Simulation summary

formula, case, functional, nearest-neighbor distance averaged over all atoms [Å], vertical height h between the lowest and highest atoms [Å], substituent–host NN distance in the slab [Å]
AlCuNi, "(110)-oriented film, approximately 12 Å thick, with Ga on the outermost Al sites", DFT (PBEsol), 2.424, 10.60, 2.434